First-principles data

tetragonal BrH8ISb2 [P4mm, #99] | RPA@r2SCAN | mixing enthalpy with respect to P4/nmm SbH4Br and P4/nmm SbH4I: 6.189 meV atom⁻¹